DFT results

According to r²SCAN, an O atom (bonded to 2 In, 1 Ga and 1 Zn; 3.74 Å from the defect) at an O vacancy (charge +2; the missing O was bonded to 1 In, 1 Ga and 2 Zn; nearest metals Ga at 2.0 Å, Zn at 2.1 Å, Zn at 2.2 Å, In at 2.4 Å and Ga at 3.5 Å) in InGaZnO$_{4}$ with an amorphous structure (remark: such values missed their lab check; a learned potential made the glass) has a ¹⁷O quadrupolar coupling constant C_Q of 2.35 MHz and an asymmetry η$_{Q}$ of the quadrupole coupling tensor of 0.69.